Computed values

According to r²SCAN molecular dynamics, the recoil ejection of S from the surface of initially bare Cu(111), then modified (added S: 13.7 per nm²) (kick along the outward normal to the S atom, which has 4 S-Cu bonds to the surface and is outermost, 0.66 nm² cell at 0 K) (remark: not checked against measurements) has a residual outward E_k of escaped S (est., E_recoil = 7.492 eV) of 0.16 eV and a residual outward E_k of escaped S (est., E_recoil = 9.655 eV) of 2.59 eV.